Calculated properties

formula	space group	system	method	remark	result
hexagonal InPd2La	#194	-	GGA-PBE	-	electronic density of states near the Fermi level (within about 0.4 eV) 0.522 states/eV per atom
monoclinic cobalt diarsenide	#14	(010) face, slab thickness = 5.8 Å	GGA-PBEsol	-	surface formation energy 1.40 J m-2
MnCo3	Pm-3m	(111) surface, 3.9 Å film	optB86b-vdW	doubtful: it includes the strain energy of another functional's geometry	surface formation energy 2.82 J m-2
trigonal MgGe2Br6	#164	indium at the germanium position (InGe), site fraction 1/8	RPBE	doubtful: the moment doesn't fit the electron count, so bands are partly filled on this k-mesh	calculated widest band gap in the vicinity of the Fermi level 0.899 eV; calculated ε(lowest unoccupied) − ε(highest occupied) 0.000 eV